Computed values

With HSE06 hybrid DFT, we obtain for a vacancy–magnesium defect pair (V_O–Mg_Al) in theta-aluminum(III) oxide (charge 0, spin 1/2, on the O site with 3 Al at a mean 1.83 Å and the Al site with 6 O at a mean 1.93 Å, about C1 symmetry, nucleus: O with 3 Al at 1.74 to 1.89 Å, 1.74 Å from the atom with the most spin, the lower in isotropic coupling's size of 2 such) (remark: this charge is never the stable one) a principal ¹⁷O hyperfine value (smallest in size) of -24.8 MHz, a principal ¹⁷O hyperfine value (middle in size) of -25.2 MHz, a principal ¹⁷O hyperfine value (largest in size) of -43.5 MHz and a core-polarization part of the isotropic ¹⁷O hyperfine coupling of 4.36 MHz.
With HSE06 hybrid DFT, we obtain for a vacancy–lithium defect pair (V_O–Li_Zn) in B4 zinc monoxide (charge 0, spin 1/2, about Cs symmetry, nucleus: O with 4 Zn at 1.95 to 1.99 Å, 1.95 Å from the atom with the most spin, mean of 2 alike) (remark: this charge is never the stable one) a principal ¹⁷O hyperfine value (smallest in size) of -16.5 MHz, a principal ¹⁷O hyperfine value (middle in size) of -16.6 MHz, a principal ¹⁷O hyperfine value (largest in size) of -27.8 MHz and a core-polarization part of the isotropic ¹⁷O hyperfine coupling of 2.71 MHz.
With HSE06 hybrid DFT, we obtain for Os on Zr's site in monoclinic ZrO2 (P21/c) (charge +2, spin 1, about C1 symmetry, nucleus: O with 1 Os at 2.01 Å and 3 Zr at 2.21 to 2.35 Å, 2.01 Å from the atom with the most spin) a principal ¹⁷O hyperfine value (smallest in size) of -2.95 MHz, a principal ¹⁷O hyperfine value (middle in size) of 4.74 MHz, a principal ¹⁷O hyperfine value (largest in size) of -12.2 MHz and a core-polarization part of the isotropic ¹⁷O hyperfine coupling of 3.66 MHz.
With HSE06 hybrid DFT, we obtain for a strontium-for-hafnium substitution (Sr_Hf) in hafnium(IV) oxide (HfO2) (No. 29) (charge -1, spin 1/2, about C1 symmetry, nucleus: O with 1 O at 2.07 Å, 2 Hf at 2.08 Å and 1 Sr at 2.33 Å, with the most spin) (remark: this charge is never the stable one; the electron may be partly the host's own) a principal ¹⁷O hyperfine value (smallest in size) of 41.7 MHz, a principal ¹⁷O hyperfine value (middle in size) of 42.8 MHz, a principal ¹⁷O hyperfine value (largest in size) of -249 MHz and a core-polarization part of the isotropic ¹⁷O hyperfine coupling of 83.1 MHz.